First-principles data

bare (0001)-oriented ruthenium surface, surface Ru atom (bonded to H and 9 Ru, and to C of the adsorbate; level with the adsorbate-free surface's top heavy atom; one of 2 alike) beside reacted HfCp2Cl2 (split into C10H10ClHf (on Ru) and Cl (on Ru)), surface coverage 0.99 nm⁻² | PBEsol ΔSCF on r²SCAN+rVV10 geometries (remark: its lab check passed, but had no case like this; other products may be lower) | Ru 3d5/2 binding energy (referenced to the Fermi level, calibrated to one measured line): 279.78 eV | Ru 3d5/2 core-level shift with respect to the substrate line: -0.21 eV
clean (110)-oriented RuAl surface, surface Ru atom (bonded to H, 6 Al and 4 Ru; 0.1 Å above the adsorbate-free surface's top heavy atom; one of 2 alike) beside reacted SiH3(NiPr2) (split into C6H15NSi (on Al and Ru) and 2 × H (on Ru)), surface coverage 1.00 nm⁻² | r²SCAN ΔSCF on r²SCAN+rVV10 geometries (remark: its lab check passed, but had no case like this; its calibration, in a metal, may not carry over; other products may be lower) | Ru 3d5/2 binding energy (referenced to the Fermi level, calibrated to one measured line): 278.66 eV